Calculated properties

We ran PET-OMat-S (machine-learned potential) on CaCu2Zn2 (I4/mmm) and found that its E_form is -0.2 eV per atom.